First-principles data

first intermediate in the aqueous cleavage of the Si-Ge bond of SiH2F-GeH3 (a cluster model of SiGe) by F⁻, 3 further explicit waters, etchant at 1 mol/L, associative path; at this point: adduct by ωB97M-V/SMD//B3LYP-D4 → bond order (Wiberg) of the Si–Ge linkage to the departing fragment 0.94, intrinsic atomic orbital partial charge on the central silicon atom 0.99 e, leaving-germanium IAO charge 0.14 e
Ge in Fd-3m, Co interstitial at the Lomer dislocation, Burgers vector 1/2⟨110⟩, line along ⟨110⟩, glide plane (001), core structure: 5/7 ring, one defect per 16.1 Å of line by HSE06 on r²SCAN geometries (remark: the same calculation in r2SCAN missed its lab check in Si; an electronic state is unsure; the crystal between the cell's cores is strongly sheared) → segregation energy to the dislocation for charge state +1, sign chosen so that positive means attraction 0.11 eV, segregation energy to the dislocation for charge state 0, sign chosen so that positive means attraction 0.86 eV
ZrCp(NMe2)3 adsorbed on hydroxylated wurtzite ZnO(10-10), with 3.0 terminal OH, 3.0 bridging OH and 3.0 H2O per nm², coverage 0.75 per nm², intact by HSE06-D3//r²SCAN+rVV10 (remark: not checked against measurements; at best metastable, as a reacted form is lower in r2SCAN+rVV10) → E_ads (negative for stable adsorption) -1.03 eV
CH3CC adsorbed on the Ni(111) surface by r²SCAN+rVV10//rev-vdW-DF2 (remark: the same calculation in rev-vdW-DF2 missed its lab check) → E_f (vs. CH4(g), H2(g)) 3.30 eV
substitutional tungsten on an palladium site in a-Pd80Si20, site average by r2SCAN meta-GGA (remark: a learned potential made the glass) → Bader charge on the W atom 0.94 e, volume assigned to tungsten by Bader partitioning of the charge density 14.5 Å^3, local magnetic moment of W 0.0 μB, nearest-neighbour distance from W 2.52 Å
S vacancy near the interface of amorphous SiO2 on monolayer MoS2, 1.5 Å inside the 1L-MoS2 from interface 2, site with 3 bonds to Mo by HSE06+D3(BJ) (remark: one site in one model; a nearby site is lower; the defect moves or rebonds away from this site; not converged with the cell's size; a broken-symmetry spin state; this method missed its lab check) → vertical level above valence band of monolayer MoS2 (charge 0 to -1) 1.75 eV, structural relaxation energy after vertical charging, q = 0 to q = -1 0.46 eV, vertical level above valence band of monolayer MoS2 (charge -1 to 0) 1.17 eV, structural relaxation energy after vertical charging, q = -1 to q = 0 0.13 eV, mass-weighted displacement ΔQ between charge states 0 and -1 17.7 amu^½ Å
amorphous WO3 with an OH density of 4.1 nm⁻², as a model of native W oxide, reaction [C2H3O2]* + Ru(tmm)(CO)3 → [C2H3O2]Ru(tmm)(CO)2* + CO (Ru(tmm)(CO)3 = tricarbonyl(trimethylenemethane)ruthenium) at a full inhibitor layer of acetic acid (bound by AcOH + OH* → C2H3O2* + H2O; 3.4 per nm²), 1.46 nm² slab cell, gas phase at 10 Pa by transition-state theory on HSE06-D3(BJ)//r²SCAN+rVV10 (remark: not checked against measurements; an unconfirmed saddle; one patch of a glass that a learned potential made; with estimated vibrations) → log10 of the net rate per site in s⁻¹ at 150 °C, ignoring competing reactions -16.3, log10 of the net rate per site in s⁻¹ at 250 °C, ignoring competing reactions -13.3, log10 of the net rate per site in s⁻¹ at 350 °C, ignoring competing reactions -11.2
amorphous Ga-Zn oxide (Ga:Zn = 1:2), Zn atom (neighbours O at 1.88, 1.91 and 1.92 Å; nearest metal Zn at 2.79 Å; 2.1 Å from the defect) at an O vacancy (charge +1; the missing O was bonded to 1 Ga and 3 Zn; nearest metals Zn at 2.0 Å, Zn at 2.1 Å, Zn at 2.3 Å, Zn at 3.0 Å and Ga at 3.0 Å) by r2SCAN meta-GGA (remark: a learned potential made the glass; this form is never the stable one in HSE06) → atomic s spin population ρs in the PAW sphere 0.011 electrons, p-orbital spin population in the atom's PAW sphere 0.027 electrons, spin-up minus spin-down d occupation in the atom's PAW sphere 0.024 electrons
W (110), bare, tetrakis(dimethylamido)molybdenum adsorbed on a full inhibitor layer of (dimethylamino)trimethylsilane (bound by SiMe3(NMe2) → SiC5H14N* + ½ H2; 2.0 per nm²), less one molecule per cell,, surface cell area 1.48 nm² by optB88-vdW//r²SCAN+rVV10 (remark: not checked against measurements) → molecular adsorption energy, E(surface + molecule) − E(surface) − E(molecule) -2.70 eV
the intermediate in the aqueous cleavage of the Si-O bond of Si(OSiH3)2(CH3)-OSiH3 (a cluster model of a low-k organosilicate) by H2O2 (keeping its O-O bond), 3 further explicit waters, etchant at 1 mol/L, associative path; at this point: adduct by ωB97M-V/SMD//B3LYP-D4 → bond order (Wiberg) of the Si–O linkage to the departing fragment 0.62, intrinsic atomic orbital partial charge on the central silicon atom 1.75 e, leaving-oxygen IAO charge -0.97 e
CoSi in P213, Si-site Al (Al_{Si}) by r2SCAN meta-GGA → relaxation volume in a 216-site supercell 2.4 Å^3, d_min(defect–Co) 2.35 Å, net atomic charge of the Al defect atom from Bader analysis 2.22 e
Pb-doped antipolar orthorhombic Pbca HfO2 with 6.25% Pb on the cation sites and 3.12% charge-compensating O vacancies on the O sites, unstressed, disorder represented by a single Hf30Pb2O62 quasirandom cell by r²SCAN+rVV10 (remark: not checked against measurements) → shortest edge length of the pseudo-cubic unit cell 4.976 Å, intermediate axis length of the pseudocubic unit cell 5.088 Å, longest edge of the pseudocubic cell 5.246 Å